| Formula | Case | Theory | Remark | Result |
|---|---|---|---|---|
| near-interface oxygen vacancy in a-Al$_{2}$O$_{3}$/a-InGaZn$_{4}$O$_{7}$ | 0.2 Å into the amorphous InGaZn4O7 from interface 2, at a site bonded to 1 Al + 1 In + 1 Zn | HISS | one site in one model; a metastable level in HSE06; the same calculation in HSE06 missed its lab check | (+1/0) charge transition level above the VBM of amorphous InGaZn$_{4}$O$_{7}$ 2.40 eV |
| O interstitial near the amorphous HfO$_{2}$/amorphous InGaZn$_{4}$O$_{7}$ interface | 4.3 Å into the amorphous HfO2 from interface 1, bonded to 2 Hf + 1 O at charge +2, bonded to 3 Hf at charge -2 | HSE06 | one site in one model; the glass itself may hold the carrier; not converged with the cell's size; this method missed its lab check | (+2/+1) charge transition level above the VBM of amorphous InGaZn$_{4}$O$_{7}$ 0.75 eV; (+2/+1) charge transition level below the CBM of amorphous InGaZn$_{4}$O$_{7}$ 1.72 eV; (+2/+1) charge transition level above the VBM of amorphous HfO$_{2}$ 0.58 eV; (+2/+1) charge transition level below the CBM of amorphous HfO$_{2}$ 4.97 eV; (0/-2) charge transition level above the VBM of amorphous InGaZn$_{4}$O$_{7}$ 2.03 eV; (0/-2) charge transition level below the CBM of amorphous InGaZn$_{4}$O$_{7}$ 0.45 eV |